Computed values

[r2SCAN on HSE06 geometries] wurtzite GaN (P63mc), Mn on Ga's site next to O on N's site, charge 0, spin 5/2, about Cs symmetry, nucleus: Ga with 4 N at 1.92 to 1.96 Å, 3.17 Å from the atom with the most spin, mean of 2 alike: quadrupole coupling eQVzz/h of ⁶⁹Ga = -8.87 MHz, net spin on the atom (in its Voronoi cell) = 0.009 electrons
[PBEsol on HSE06 geometries] beta-gallia (C2/m), complex of a Be dopant on a Ga site and a Cl dopant on an O site, charge +1, spin 1/2, on the Ga site with 4 O at a mean 1.84 Å and the O site with 3 Ga at a mean 1.91 Å, about C1 symmetry, nucleus: Ga with 4 O at 1.81 to 1.89 Å, 3.16 Å from the atom with the most spin: quadrupole coupling eQVzz/h of ⁶⁹Ga = 23.6 MHz, net spin on the atom (in its Voronoi cell) = -0.002 electrons